Calculated properties

An O atom (bonded to 1 In, 1 Ga and 1 Zn; 3.99 Å from the defect) at an O vacancy with one H 4.1 Å away (charge -1; as H on metal; the missing O was bonded to 2 Ga and 1 Zn; the metals nearest to the vacant site are In at 2.0 Å, In at 2.1 Å, In at 2.4 Å, Ga at 2.8 Å and Ga at 3.5 Å) in InGaZnO4 in the amorphous state was studied in HSE06 on r²SCAN geometries (remark: such values missed their lab check; a learned potential made the glass; it may ionize in a larger cell; metals trap two of the electrons, and in HSE06 such forms are almost never as stable as charge +1), where its C_Q (e²qQ/h) of ¹⁷O equals 5.00 MHz.

Within LAK on r²SCAN geometries, an O atom (bonded to 1 Ga and 2 Zn; to 1 Ga and 3 Zn without the defect; 2.90 Å from the defect) at an O vacancy holding two H (charge 0; as two H on metals; the missing O was bonded to 2 Ga and 1 Zn; nearest metals Ga at 1.7 Å, Zn at 1.8 Å, Ga at 2.1 Å, Ga at 3.0 Å and Ga at 3.3 Å) in amorphous GaZnO_x (Ga/Zn = 2/1) (remark: such values missed their lab check; a learned potential made the glass) is found to have a C_Q (e²qQ/h) of ¹⁷O of 4.01 MHz.

Within r2SCAN meta-GGA, an O atom (bonded to 3 In and 1 Zn; 3.23 Å from the defect) at an O vacancy with one H 4.2 Å away (charge +1; as H on metal; the missing O was bonded to 3 In and 1 Zn; the metals nearest to the vacant site are In at 2.0 Å, In at 2.3 Å, In at 2.5 Å, Zn at 2.6 Å and Zn at 2.6 Å) in amorphous InZnO_x (In/Zn = 1/1) (remark: such values missed their lab check; a learned potential made the glass) is found to have a C_Q (e²qQ/h) of ¹⁷O of 2.19 MHz and an EFG asymmetry parameter η of 0.86.

An O atom (bonded to 2 Ga and 2 Zn; 3.01 Å from the defect) at an O vacancy holding one H (charge +1; as H on metal; the missing O was bonded to 1 In, 1 Ga and 2 Zn; nearest metals Zn at 1.9 Å, Zn at 1.9 Å, In at 2.2 Å, Ga at 2.5 Å and Ga at 3.6 Å) in amorphous In-Ga-Zn oxide (In:Ga:Zn = 1:4:1) was studied in LAK on r²SCAN geometries (remark: such values missed their lab check; a learned potential made the glass), where its C_Q (e²qQ/h) of ¹⁷O equals -2.48 MHz.

Within r2SCAN meta-GGA, an O atom (bonded to 4 In; 2.54 Å from the defect) at an O vacancy holding two H (charge +2; as one H on metal and a hydroxyl; the missing O was bonded to 1 In and 2 Zn; nearest metals Zn at 1.9 Å, Zn at 2.0 Å, In at 2.2 Å, Zn at 2.7 Å and Zn at 3.1 Å) in a-In–Ga–Zn–O with cation ratio In:Ga:Zn = 5:1:6 (remark: such values missed their lab check; a learned potential made the glass) is found to have a C_Q (e²qQ/h) of ¹⁷O of -1.97 MHz and an EFG asymmetry parameter η of 0.18.

Within LAK on r²SCAN geometries, an O atom (bonded to 1 In and 2 Ga; 3.19 Å from the defect) at an O vacancy (charge 0; the missing O was bonded to 3 In and 1 Ga; nearest metals In at 1.7 Å, In at 2.0 Å, In at 2.4 Å, Ga at 2.4 Å and Ga at 3.4 Å) in amorphous InGaO_x (In/Ga = 1/1) (remark: such values missed their lab check; a learned potential made the glass) is found to have a C_Q (e²qQ/h) of ¹⁷O of 4.85 MHz.

Within HSE06 on r²SCAN geometries, an O atom (bonded to 1 In and 2 Ga; 3.94 Å from the defect) at interstitial H (charge +1; as a hydroxyl; nearest metals Ga at 2.4 Å, Ga at 2.5 Å, Ga at 2.6 Å, Ga at 3.0 Å and Ga at 3.4 Å) in amorphous InGaO_x (In/Ga = 1/5) (remark: such values missed their lab check; a learned potential made the glass) is found to have a C_Q (e²qQ/h) of ¹⁷O of 6.67 MHz.

Within HSE06 on r²SCAN geometries, an O atom (bonded to 1 In and 3 Zn; to 1 In and 4 Zn without the defect; 2.14 Å from the defect) at an O vacancy (charge +2; the missing O was bonded to 4 Zn; nearest metals Zn at 1.9 Å, Zn at 2.0 Å, Zn at 2.1 Å, Zn at 2.9 Å and Zn at 3.3 Å) in amorphous InZnO_x (In/Zn = 1/5) (remark: such values missed their lab check; a learned potential made the glass; the sign means little, as η is near 1) is found to have a C_Q (e²qQ/h) of ¹⁷O of 3.04 MHz.